Simulation summary

We ran optB88-vdW//PBE0-D3(BJ) on the gas-phase reaction Al(acac)I2 → Al(CH3C(O)CHC(CH2)O)I2 + H (acac: acetylacetonate) (remark: not checked against measurements) and found that its Δ$_{r}$H(298 K) is 375.2 kJ mol⁻¹.
We ran PBE0-D3(BJ)//ωB97X-D3(BJ) on the gas-phase reaction Hf(CH3O)(MeCp)2(CH3) + C6H5OH → Hf(OC6H5)(CH3O)(MeCp)(CH3) + MeCpH (second reactant: a molecular model of a phenolic hydroxyl; surface modeled: an oxidised carbon mask, or a resist; MeCpH: 1-methylcyclopentadiene) (remark: not checked against measurements) and found that its Δ$_{r}$H(298 K) is -12.2 kJ mol⁻¹.
When the gas-phase reaction SiCl3(NHtBu) → SiCl3(NH2) + Me2C=CH2 is calculated with CCSD(T)//PBE0-D3(BJ) (remark: not checked against measurements), the ΔH$_{rxn}$ at 298 K is 66.6 kJ mol⁻¹.
When the exchange reaction HfF$_{4}$(g) + AlH(CH$_{3}$)$_{2}$(g) → HfHF$_{3}$(g) + Al(CH$_{3}$)$_{2}$F(g) is calculated with CCSD(T)//ωB97X-D3(BJ) (remark: not checked against measurements), the Δ$_{r}$H(298 K) is 17.7 kJ mol⁻¹.
We ran ωB97M(2)//PBE0-D3(BJ) on the gas-phase reaction TeH(hmds) → Te + SiMe3(NHSiMe3) (hmds: bis(trimethylsilyl)amido) (remark: not checked against measurements; spin-orbit coupling is treated only roughly) and found that its ΔH$_{rxn}$ at 298 K is 52.6 kJ mol⁻¹.
We ran ωB97M-V//ωB97X-D3(BJ) on the gas-phase ligand exchange Ru(EtCp)2 + AlCl3 → Ru(EtCp)Cl + Al(EtCp)Cl2 (remark: not checked against measurements) and found that its Δ$_{r}$H(298 K) is 239.9 kJ mol⁻¹, its reaction Gibbs free energy (T = 100 °C, p = 1 bar) is 222.4 kJ mol⁻¹, its reaction Gibbs free energy (T = 200 °C, p = 1 bar) is 218.2 kJ mol⁻¹, its reaction Gibbs free energy (T = 300 °C, p = 1 bar) is 214.0 kJ mol⁻¹ and its reaction Gibbs free energy (T = 400 °C, p = 1 bar) is 209.8 kJ mol⁻¹.
We ran CCSD(T)//ωB97X-D3(BJ) on the gas-phase abstraction RhCl(CO)2 + SiH3 → Rh(CO)2 + SiH3Cl (remark: the same calculation in ωB97M-V missed its lab check on transition metals' reaction enthalpies) and found that its Δ$_{r}$H(298 K) is -75.7 kJ mol⁻¹.
When the gas-phase reaction Al(N(CH3)2)(C2H5)2 → Al(N(CH3)2) + CH3CH2CH2CH3 is calculated with ωB97M(2)//PBE0-D3(BJ) (remark: not checked against measurements), the Δ$_{r}$H(298 K) is 91.5 kJ mol⁻¹.